First-principles data

Mg_Si–Ge_Si in α-quartz SiO₂ (charge -1, spin 1/2, about C1 symmetry) was studied in HSE06 (remark: HSE06, which gave the structure, may spread the hole too far), where its net spin on all the Ge atoms equals -0.01 electrons, its net spin on all the Mg atoms equals -0.01 electrons, its net spin on all the O atoms equals 1.01 electrons and its net spin on all the Si atoms equals 0.00 electrons.
Within DD-PBE0 on HSE06 geometries, V_O–V_O in tetragonal GeO₂ (charge +1, spin 1/2, about C2h symmetry) is found to have a net spin on all the Ge atoms of 0.60 electrons and a net spin on all the O atoms of 0.40 electrons.
Within DD-PBE0 on HSE06 geometries, Ru on Ge's site in diamond-cubic Ge (Fd-3m) (at the measured lattice, charge -1, spin 1/2, about C3v symmetry) (remark: sensitive to the k-mesh) is found to have a net spin on all the Ge atoms of 0.71 electrons and a net spin on all the Ru atoms of 0.29 electrons.